Q: What does r²SCAN+rVV10 give for the reaction Te-O + NH3 → Te-NH2 + H-O of one molecule with one Te-O bond in TeO2 in the amorphous state (at one 1.84 Å bond picked for a low transition state, with the attacked Te bonded to 4 O, and the leaving O to 1 Te, with the molecule beside it, before it reacts) (remark: a learned potential made the glass)?
A: The attacked-Te Bader charge is 2.27 e, the Bader charge on the leaving O atom is -1.17 e, the partial charge (Bader) on the molecule's N is -1.26 e and the QTAIM charge of the transferred H atom is 0.47 e.